First-principles data

Formula, System, Method, Remark, E_rel of the parent crystal (reference: bulk monoclinic P21/c) [meV per cation]
Pca2_1 ZrO2 (011) slab in vacuum (8 cation layers), "c-axis polarization, 3 H2O added to each side of the slab, in-plane cell area 38 Å²", r2SCAN+rVV10, not checked against measurements, 34.8
a free-standing (100) film of 4 cation layers cut from tetragonal (P42/nmc) HfO2, "indexed on a 3.6 × 3.6 × 5.2 Å cell, bare", r2SCAN on r2SCAN+rVV10 geometries, not checked against measurements, 147.5
freestanding (101)-oriented tetragonal Hf0.5Zr0.5O2 (P42/nmc) thin film with a thickness of 5 cation layers, "indexed on a 3.6 × 3.6 × 5.2 Å cell, Hf and Zr in alternate planes, with 1 × (3 O replaced by 2 N) on each face per 45 Å² cell", one-shot HSE06 on r2SCAN+rVV10 orbitals and geometries, not checked against measurements, 125.9